LC-ωPBE-D3(BJ)/SMD//B3LYP-D4 predicts that Si-Ge bond breaking by OH⁻(aq) in SiGe modeled as a Si(OH)2F-GeH3 cluster (explicit solvation by 3 further H2O, 1 mol dm⁻³ etchant, by an associative mechanism) (remark: this method missed its lab check; the change with temperature is unreliable; ωB97M-V's barriers for Ge and SiGe are far above those from measured etch rates) has a log10 of the Eyring rate constant per bond (s⁻¹) at 80 °C and 1 M etchant of 4.9.

PBE0-D3(BJ)/SMD//B3LYP-D4 gives the aqueous cleavage of the Si-O bond of Si(OH)3-OAl(OH)3⁻ (a cluster model of a silicate of Al) by HF with H3O⁺ (associative route in 1 M pre-associated etchant with 3 extra explicit solvent waters) (remark: this method missed its lab check; the change with temperature is unreliable; the metal has fewer neighbors than in many solids, so may react far more easily than its film; the metal may hold too few waters; forms with a further bridge, which can be much lower, were left out) a log10 of the Eyring rate constant per bond (s⁻¹) at 80 °C and 1 M preassociated etchant of 5.6.

r2SCAN-D4/SMD//B3LYP-D4 gives the aqueous cleavage of the Si-O bond of SiF3-OAl(OH)3⁻ (a cluster model of a silicate of Al) by acid hydrolysis with H3O⁺ (3 further explicit waters, etchant at 1 mol/L, associative path) (remark: this method missed its lab check; the change with temperature is unreliable; the metal has fewer neighbors than in many solids, so may react far more easily than its film; the metal may hold too few waters; forms with a further bridge, which can be much lower, were left out) a log10 of the Eyring rate constant per bond (s⁻¹) at 80 °C and 1 M etchant of 6.4 and a log10 of the Eyring rate constant per bond (s⁻¹) at 160 °C and 1 M etchant of 7.0.

DLPNO-CCSD(T)/CBS//B3LYP-D4 plus ωB97M-V/SMD solvation predicts that the aqueous hydrolysis of the silicon model compound SiF3-SiH2SiH3 at the Si-Si bond (in neat water with 3 additional explicit waters, associative route) (remark: this method missed its lab check; the change with temperature is unreliable) has a log₁₀(k_TST/s⁻¹) per bond (pure H₂O, 80 °C) of -3.4 and a log₁₀(k_TST/s⁻¹) per bond (pure H₂O, 160 °C) of -1.9.

r2SCAN-D4/SMD//B3LYP-D4 gives aqueous HF-assisted H2O2 oxidation of the Si-H bond of SiH(GeH3)2-H, a cluster model for SiGe (3 additional explicit water molecules, 1 M preassociated etchant, stepwise oxidation) (remark: this method missed its lab check; the change with temperature is unreliable) a log10 of the Eyring rate constant per bond (s⁻¹) at 80 °C and 1 M preassociated etchant of -7.5.

PBE0-D3(BJ)/SMD//B3LYP-D4 gives the aqueous cleavage of the Si-Si bond of SiF3-SiH2OH (a cluster model of silicon) by OH⁻ (3 further explicit waters, etchant at 1 mol/L, associative path) (remark: this method missed its lab check; the change with temperature is unreliable) a log10 of the Eyring rate constant per bond (s⁻¹) at 80 °C and 1 M etchant of -2.7.

PBE0-D3(BJ)/SMD//B3LYP-D4 gives Si–C bond oxidation by H2SO5 in aqueous solution for the Si(OSiH3)2(OH)-CH3 cluster model of low-k organosilicate glass (3 additional explicit water molecules, 1 M preassociated etchant, stepwise oxidation) (remark: this method missed its lab check; the change with temperature is unreliable; B3LYP-D4 and ωB97M-V disagree, so the saddle may be misplaced) a log10 of the Eyring rate constant per bond (s⁻¹) at 80 °C and 1 M preassociated etchant of -10.8 and a log10 of the Eyring rate constant per bond (s⁻¹) at 130 °C and 1 M preassociated etchant of -9.2.

LC-ωPBE-D3(BJ)/SMD//B3LYP-D4 predicts that acid hydrolysis of the Sc–O bond in the Sc2O3 cluster model Sc(OH)F(H2O)-OSc(OH)2(H2O) by aqueous H3O⁺ (reactants plus 3 explicit H2O, etchant conc. 1 M, hydrolysis route) (remark: this method missed its lab check; the change with temperature is unreliable; the metal has fewer neighbors than in many solids, so may react far more easily than its film; the metal may hold too few waters; ωB97M-V's barriers on metals are below measured ones; forms with a further bridge, which can be much lower, were left out) has a log10 of the Eyring rate constant per bond (s⁻¹) at 80 °C and 1 M etchant of 6.3 and a log10 of the Eyring rate constant per bond (s⁻¹) at 160 °C and 1 M etchant of 7.4.